Calculated properties

| crystal | case | functional | remark | initial-state shift in Hf 4f core-electron binding energy (ΔCEBE) from its perfect-crystal value, for a single atom 2.8 Å from the defect center [eV] | Hf 4f binding-energy shift from the defect-free crystal in the initial-state approximation (average of 2 atoms 3.0 Å from the defect center) [eV] | initial-state shift in Hf 4f core-electron binding energy (ΔCEBE) from its perfect-crystal value, for a single atom 4.1 Å from the defect center [eV] | initial-state shift in Hf 4f core-electron binding energy (ΔCEBE) from its perfect-crystal value, for a single atom 4.3 Å from the defect center [eV] |
|---|---|---|---|---|---|---|---|
| m-hafnium(IV) oxide | defect pair of Li at an interstitial site and a Sn substitutional on Hf, q = -1 | r2SCAN | such values missed their lab check, which had only other elements | -0.27 | -0.29 | -0.09 | -0.31 |